Computed values

InRhTiO5 (Pna2_1, No. 33)
functional: r2SCAN+U
formation energy: -2.1 eV/atom

Rb2Cr2Se2S (C2/m, No. 12)
functional: r2SCAN+rVV10
net magnetization: 0.0 μB per atom

BiCrBPTe6 (P1, No. 1)
functional: r2SCAN+rVV10
remark: the magnetic order is undecided
maximum atomic magnetic moment μ_max: 3.19 Bohr magnetons
magnetisation μ0M: 0.11 T
absolute value of the spin polarization at EF: 80 %
E(lowest non-FM order) − E(FM): 0.0 meV per magnetic atom

orthorhombic CaMoO3
functional: vdW-DF3-opt2
formation energy: -2.6 eV/atom
observed: formation enthalpy = -299.4 kcal/mol (298 K)